DFT results

[PET-OMat-S+D3(BJ) (machine-learned potential)] ordered Sc0.75In0.25N (space group P-43m), -0.5% biaxial strain in the (111) plane: cell volume per atom = 14.6 Å3/atom
[PET-OMAD-S (machine-learned potential)] CdGa2SnSb4 (space group Cm): cell volume per atom = 31.3 Å3/atom